| formula | space group | system | functional | remark | result |
|---|---|---|---|---|---|
| cubic barium zirconate | - | cobalt on the zirconium site, 1 of 8 replaced | OFR2 | doubtful: it includes the strain energy of another functional's geometry | energy of substitution 8.90 eV |
| Ta<sub>4</sub>CoIr<sub>3</sub>Ge<sub>4</sub> | R3m | - | r2SCAN meta-GGA | doubtful: the average over energy may be far from the value at the Fermi level itself, and can even change the other way | density of electronic states g(E) within roughly 0.4 eV on either side of the Fermi level 0.393 states/eV per atom |
| Mn3FeNi2 | P4/mmm | (110) surface, 4.0 Å film | DFT (PBEsol) | - | vacuum work function 4.37 eV |
| Mn2Fe9Co5 | P4/mmm | Ni substituting for Co (site 3 of 3), 1 in 10 | DFT (PBEsol) | - | cell length a 5.617 Å; unit-cell edge length c 5.554 Å; mean dopant–neighbour distance over the 8 closest atoms 2.441 Å; ΔV/V (per-atom volumes) -0.009 % |
| Co<sub>2</sub>Ni<sub>7</sub>PtPd<sub>2</sub> | I4mm | - | EAM (force field) | - | Debye temperature (elastic) 346.4 K |
| Sr<sub>2</sub>Ir | Fm-3m | (110) surface plane, t<sub>film</sub> = 7.6 Å | v2-sregTM | - | vacuum work function 2.93 eV |
| Pb<sub>3</sub>Sn<sub>3</sub>SeTe<sub>5</sub> | P2/m | neutral missing tin atom (next to 1 Se and 5 Te), 24-atom supercell, referenced to the pure elements | LDA+SOC | doubtful: it includes the strain energy of another functional's geometry | ΔE<sub>f</sub> 1.19 eV |
| Ta<sub>4</sub>VCrC<sub>4</sub> | R-3m | neutral missing carbon atom (next to 3 Ta and 3 V), simulation box of 40 atoms | r2SCAN meta-GGA | - | density of electronic states g(E) within roughly 0.4 eV on either side of the Fermi level 0.391 states/eV per atom; electron spin polarization in an energy window around E<sub>F</sub> 20.72 %; net magnetic moment of the simulation cell (spin only) 7.788 μ_B; maximum local spin moment 2.139 μ_B |
| MnPdTe<sub>4</sub> | - | film with its surfaces parallel to the (010) planes, t<sub>film</sub> ≈ 8 Å, surface ∥ parent {11-20}_hex, Cd replacing the outermost Mn | PBEsol+DMFT | - | highest long-lived on-site d-electron moment in the paramagnetic (PM) phase 2.773 μ_B; largest instantaneous d-shell magnetic moment 3.071 μ_B |
| Nb2CuAl3 | P63/mmc | (10-10) surface, 13.3 Å film | DFT (PBEsol) | - | E<sub>surf</sub> 2.28 J m⁻² |
| AgIn<sub>6</sub>Bi | P4/mmm | - | GAM | - | volume 27.2 Å^3/atom |
| ScInW<sub>2</sub>O<sub>8</sub> | P-3m1 | neutral missing tungsten atom, simulation box of 36 atoms | HSEsol+SOC | - | calculated widest DOS gap near the Fermi level E<sub>F</sub> 4.339 eV; calculated energy of the lowest unoccupied state relative to the highest occupied state 4.339 eV |
| CaVGe<sub>3</sub> | P6<sub>3</sub>/mmc | (11-20) surface plane, t<sub>film</sub> = 6.1 Å | r2SCAN meta-GGA | - | ⟨d<sub>NN</sub>⟩ 2.575 Å; film thickness (nucleus to nucleus) 5.777 Å; closest atom–atom distance 2.435 Å |
| Li<sub>4</sub>Sc<sub>3</sub>InTe<sub>8</sub> | C2/m | - | r2SCAN meta-GGA | - | energy relative to the composition-weighted average of LiScTe<sub>2</sub> and LiInTe<sub>2</sub> in their Pnnm forms 7.663 meV per atom |
| Ge<sub>2</sub>TiSiO<sub>8</sub> | Pmmm | - | HSE06 hybrid DFT | - | density 5.266 g/cc; ⟨d<sub>NN</sub>⟩ 1.843 Å; cell length a 2.824 Å; cell length b 6.215 Å; unit-cell edge length c 6.276 Å; average distance between Si and its 6 nearest neighbours 1.820 Å |
| Cs2In2As2S | - | (110) film, about 12 Å thick (on the ordered crystal's own axes) | DFT (PBEsol) | - | calculated VBM–CBM gap 1.05 eV |